Simulation summary

HfGa2Al3 (P-4m2) / r2SCAN meta-GGA / density of states within about 0.2 eV of the Fermi level 0.344 states/eV per atom
YPdHgGe2 (I-4m2), on the lattice of YPdZnGe2 / r2SCAN meta-GGA / density of states within about 0.2 eV of the Fermi level 0.195 states/eV per atom
Zn3Zr4Ta (P4/mmm) / r2SCAN meta-GGA / density of states within about 0.2 eV of the Fermi level 0.787 states/eV per atom
AuPt5 (P4/mmm), under biaxial strain of +2.4% in the (001) plane / optB88-vdW / density of states within about 0.2 eV of the Fermi level 1.523 states/eV per atom / mean in-plane stress, positive in tension 2.460 GPa
VTiHfN3 (P3m1) / WC / density of states within about 0.2 eV of the Fermi level 0.508 states/eV per atom
Au3Sr2Ge (R-3m) / r2SCAN meta-GGA / density of states within about 0.2 eV of the Fermi level 0.388 states/eV per atom
NiCaGe (P4/nmm) / DFT (PBEsol) / density of states within about 0.2 eV of the Fermi level 0.716 states/eV per atom
Al4Zn3Ba (P4/mmm), constrained to the CaZn3Al4 lattice / r2SCAN meta-GGA / density of states within about 0.2 eV of the Fermi level 0.274 states/eV per atom